First-principles data

When neutral antisite iron on the aluminum sublattice in Y2Fe3Al (R-3m, rhombohedral) (supercell size: 24 atoms) is calculated with DFT (PBEsol), the density of states within about 0.4 eV of the Fermi energy is 1.006 states/eV per atom, the DOS spin polarization near E_F is -31.31 % and the largest local magnetic moment (spin contribution) is 1.766 μB. We ran r2SCAN+rVV10 on CoPd4 (C2/m, monoclinic) (remark: doubtful: the cells may be in different spin or electronic states, so their differences needn't come from the stated change) and found that its density of states within about 0.4 eV of the Fermi energy is 1.108 states/eV per atom. When Mo substituting for Ta in TaCr2 (Fd-3m) (25% Mo) is calculated with optB86b-vdW, the density of states within about 0.4 eV of the Fermi energy is 1.195 states/eV per atom. We ran DFT-LDA on a neutral interstitial nitrogen atom in AgIn2 (Fm-3m, cubic) (supercell size: 24 atoms) and found that its density of states within about 0.4 eV of the Fermi energy is 0.376 states/eV per atom.